non-crystalline SiO2 with 4.1 surface OH groups per square nanometer, reaction O-H* + HfCl4 → O-HfCl3* + HCl at a full inhibitor layer of butyltrihydroxysilane (bound by Si(nBu)(OH)3 + H* → SiC4H11O2* + H2O; 2.8 per nm²), less one molecule per cell,, 1.45 nm² periodic slab model
functional: r²SCAN+rVV10
remark: one patch of a glass that a learned potential made; the slab has a lower form
d(H–Cl) of the reacting pair at the TS: 1.41 angstrom
d(Hf–O) of the reacting pair at the TS: 2.11 angstrom
d(O–H) of the reacting pair at the TS: 1.47 angstrom
d(Hf–Cl) of the reacting pair at the TS: 2.68 angstrom

amorphous Si3N4 surface with 4.3 NH2 nm⁻² and 4.3 NH nm⁻², reaction N-H* + HfCl4 → N-HfCl3* + HCl at a full inhibitor layer of HCOOH (bound by HCOOH + NH2* → CHO2* + NH3; 4.3 per nm²), 1.16 nm² periodic slab model
functional: r²SCAN+rVV10
remark: one patch of a glass that a learned potential made; the slab has a lower form
d(H–Cl) of the reacting pair at the TS: 1.40 angstrom
d(Hf–N) of the reacting pair at the TS: 2.06 angstrom
d(N–H) of the reacting pair at the TS: 1.62 angstrom
d(Hf–Cl) of the reacting pair at the TS: 2.79 angstrom

non-crystalline Al2O3 with 7.2 surface OH groups per square nanometer, reaction O-H* + MoO2Cl2 → O-MoO2Cl* + HCl at a full inhibitor layer of pyridine (bound by pyridine → pyridine*; 0.9 per nm²), 1.11 nm² periodic slab model
functional: r²SCAN+rVV10
remark: one patch of a glass that a learned potential made; the slab has a lower form
d(H–Cl) of the reacting pair at the TS: 1.49 angstrom
d(Mo–O) of the reacting pair at the TS: 1.90 angstrom
d(O–H) of the reacting pair at the TS: 1.27 angstrom
d(Mo–Cl) of the reacting pair at the TS: 3.04 angstrom

non-crystalline HfO2 with 6.7 surface OH groups per square nanometer, reaction O-H* + HfCl4 → O-HfCl3* + HCl at a full inhibitor layer of 2,2,6,6-tetramethyl-3,5-heptanedione (enol) (bound by Hthd + OH* → C11H19O2* + H2O; 1.7 per nm²), 1.19 nm² periodic slab model
functional: r²SCAN+rVV10
remark: a surface atom is drawn up, over an unknown barrier; an unconfirmed saddle; one patch of a glass that a learned potential made
d(H–Cl) of the reacting pair at the TS: 1.30 angstrom
d(Hf–O) of the reacting pair at the TS: 1.88 angstrom
d(O–H) of the reacting pair at the TS: 2.00 angstrom
d(Hf–Cl) of the reacting pair at the TS: 3.78 angstrom

non-crystalline Ta2O5 with 4.7 surface OH groups per square nanometer, reaction O-H* + MoO2Cl2 → O-MoO2Cl* + HCl at a full inhibitor layer of butanethiol (bound by BuSH + OH* → C4H9S* + H2O; 3.1 per nm²), less one molecule per cell,, 1.27 nm² periodic slab model
functional: r²SCAN+rVV10
remark: an unconfirmed saddle; one patch of a glass that a learned potential made; the slab has a lower form
d(H–Cl) of the reacting pair at the TS: 1.51 angstrom
d(Mo–O) of the reacting pair at the TS: 2.01 angstrom
d(O–H) of the reacting pair at the TS: 1.26 angstrom
d(Mo–Cl) of the reacting pair at the TS: 2.96 angstrom

amorphous TiO2 with 4.1 OH per nm², reaction O-H* + MoO2Cl2 → O-MoO2Cl* + HCl at a full inhibitor layer of aniline (bound by aniline + OH* → C6H6N* + H2O; 2.7 per nm²), 1.46 nm² cell
functional: r²SCAN+rVV10
remark: one patch of a glass that a learned potential made
d(H–Cl) of the reacting pair at the TS: 1.42 angstrom
d(Mo–O) of the reacting pair at the TS: 2.07 angstrom
d(O–H) of the reacting pair at the TS: 1.39 angstrom
d(Mo–Cl) of the reacting pair at the TS: 3.76 angstrom

Cu2O(100) with 5.6 bridging OH/nm² (model of native copper oxide), reaction O-H* + HfCl4 → O-HfCl3* + HCl at a full inhibitor layer of ethanol (bound by EtOH + OH* → C2H5O* + H2O; 5.6 per nm²), less one molecule per cell,, 1.43 nm² periodic slab model
functional: r²SCAN+rVV10
d(H–Cl) of the reacting pair at the TS: 1.38 angstrom
d(Hf–O) of the reacting pair at the TS: 1.96 angstrom
d(O–H) of the reacting pair at the TS: 1.58 angstrom
d(Hf–Cl) of the reacting pair at the TS: 2.78 angstrom